First-principles data

BaSr2Ti2O7 (space group I4/mmm); the study of doping limits (r2SCAN, against HSE06's band edges); EF − EV at the p-type doping limit 1.20 eV; n-type doping limit (E_CBM − EF) -1.22 eV
Si3P4 (space group I-42m); the study of doping limits (r2SCAN, against HSE06's band edges); EF − EV at the p-type doping limit 0.03 eV; n-type doping limit (E_CBM − EF) -1.09 eV
ordered SrTe0.5Se0.5 (space group R-3m); the study of doping limits (r2SCAN+rVV10, against HSE06's band edges); EF − EV at the p-type doping limit -0.49 eV; n-type doping limit (E_CBM − EF) -1.36 eV; higher of the two doping limits, each measured into the gap from its band edge -0.49 eV
ordered In0.8Al0.2As (space group I-4); the study of doping limits (r2SCAN, against HSE06's band edges); EF − EV at the p-type doping limit -0.39 eV; n-type doping limit (E_CBM − EF) -0.99 eV
Li2MgGeSe4 (space group Pmn21); the study of doping limits (r2SCAN+rVV10, against HSE06's band edges); EF − EV at the p-type doping limit 0.78 eV; n-type doping limit (E_CBM − EF) 1.21 eV; min(n-type doping limit below CBM, p-type doping limit above VBM) 0.78 eV
Ga2SiS2 (space group P-3m1); the study of doping limits (r2SCAN+rVV10, against HSE06's band edges); EF − EV at the p-type doping limit -0.87 eV; n-type doping limit (E_CBM − EF) 0.80 eV
AgScSCl2 (space group P21/m); the study of doping limits (r2SCAN+rVV10, against HSE06's band edges); EF − EV at the p-type doping limit 0.71 eV; n-type doping limit (E_CBM − EF) 1.51 eV; min(n-type doping limit below CBM, p-type doping limit above VBM) 0.71 eV
Cu2CdO4 (space group I41/a); the study of doping limits (r2SCAN, against HSE06's band edges); EF − EV at the p-type doping limit 0.20 eV; n-type doping limit (E_CBM − EF) -1.56 eV
Be4WN4 (space group P3m1); the study of doping limits (r2SCAN, against HSE06's band edges); EF − EV at the p-type doping limit -0.27 eV
LiLa4Cu3O4Se4 (space group P-42m); the study of doping limits (r2SCAN, against HSE06's band edges); EF − EV at the p-type doping limit -0.75 eV; n-type doping limit (E_CBM − EF) 2.00 eV
MgAl2Se4 (space group R-3m); the study of doping limits (r2SCAN+rVV10, against HSE06's band edges); EF − EV at the p-type doping limit 0.62 eV; n-type doping limit (E_CBM − EF) 0.45 eV; min(n-type doping limit below CBM, p-type doping limit above VBM) 0.45 eV
LiGaSiTeS3 (space group P1); the study of doping limits (r2SCAN, against HSE06's band edges); EF − EV at the p-type doping limit 1.20 eV; n-type doping limit (E_CBM − EF) 1.48 eV; min(n-type doping limit below CBM, p-type doping limit above VBM) 1.20 eV